Simulation summary

Within SevenNet-0 (machine-learned potential), cubic KMnH3 in No. 221 is found to have an elastic Debye temperature of 415.8 K.